First-principles data

We ran r2SCAN on Mg3I5Cl (P31m, #157) (remark: doubtful: it includes the strain energy of another functional's geometry) and found that its mixing energy relative to MgI2 and MgCl2 in the P-3m1 structure is 18.78 meV per atom.